First-principles data

compound, space group, case, functional, remark, result
BN, -, "recoiling B atom, hexagonal BN structure, bonded to 3 N, 192-atom cell at 0 K, at r2SCAN+rVV10's lattice, kicked along [0.82 0.18 -1 0.92], 69° from pointing at a bonded neighbour, on a line that passes 0.7 Å from the B atom 4.3 Å ahead, one trajectory after a recoil of 35.7 eV", PBEsol on r²SCAN geometries, "not checked against measurements; run without spin, though a magnetic state lies lower", stored energy E_stored of the displacement damage after structural relaxation 15.00 eV
hexagonal SiC, P63mc, "recoiling C atom, 4H polytype, on one of the polytype's inequivalent sites, bonded to 4 Si, 192-atom cell at 0 K, kicked about 3° off the line of one of its bonds, away from that neighbour, 68° from pointing at a bonded neighbour, 112° from the c axis, on a line that passes 1.6 Å from the Si atom 3.2 Å ahead, one trajectory after a recoil of 22.6 eV", r²SCAN, not checked against measurements, stored energy E_stored of the displacement damage after structural relaxation 11.87 eV
cubic GaSb, F-43m, "recoiling Ga atom, bonded to 4 Sb, 144-atom cell at 0 K, kicked about 3° off [100], 53° from pointing at a bonded neighbour, on a line that passes 2.0 Å from the Sb atom 4.7 Å ahead", r²SCAN molecular dynamics, not checked against measurements, total formation energy of the relaxed defects left by a recoil of 13.1 eV 1.40 eV; total formation energy of the relaxed defects left by a recoil of 14.3 eV 4.17 eV
AlF3, -, "recoiling F atom, α-AlF3 structure, bonded to 2 Al, 176-atom cell at 0 K, kicked along [0.86 0.14 -1 0.32], 29° from pointing at a bonded neighbour, on a line that passes 0.9 Å from the Al atom 1.6 Å ahead, one trajectory after a recoil of 29.7 eV", r²SCAN, not checked against measurements, stored energy E_stored of the displacement damage after structural relaxation 5.49 eV
Sb2Te3, -, "recoiling Sb atom, tetradymite structure, bonded to 6 Te, 140-atom cell at 0 K, at r2SCAN+rVV10's lattice, kicked about 3° off [10-10], 42° from pointing at a bonded neighbour, on a line that passes 2.1 Å from the Te atom 2.4 Å ahead", r²SCAN molecular dynamics, not checked against measurements, total formation energy of the relaxed defects left by a recoil of 9.95 eV 1.12 eV
InGaZnO4, -, "recoiling O atom, layered, Ga/Zn-ordered structure, axes b < a < c, bonded to 1 Ga and 3 In, 182-atom cell at 0 K, kicked about 3° off [100], 62° from pointing at a bonded neighbour, on a line that passes 0.9 Å from the In atom 3.9 Å ahead, one trajectory after a recoil of 14.3 eV", PBEsol on r²SCAN geometries, not checked against measurements; may depend on the k-points and the cell's size, stored energy E_stored of the displacement damage after structural relaxation 4.97 eV